Simulation summary

| Formula | Symmetry | Case | Method | Remark | Result |
|---|---|---|---|---|---|
| ScGeSbTe₄ | R3m | - | rev-vdW-DF2 | - | enthalpy of formation -0.32 eV/atom |
| LaIn₃(111) surface | Pm-3m | 10.9 Å thick layer | GGA-PBE | - | mean density of states in a window of roughly ±0.2 eV centred on E_F 0.543 states/eV per atom |
| rock-salt YSb | Fm-3m | (110) surface, 13.0 Å film | rev-vdW-DF2 | doubtful: it includes the strain energy of another functional's geometry | E_surf 1.23 J/m^2 |
| NiCu2Au | P2/m | - | GGA-PBEsol | - | mean density of states in a window of roughly ±0.4 eV centred on E_F 0.606 states/eV per atom |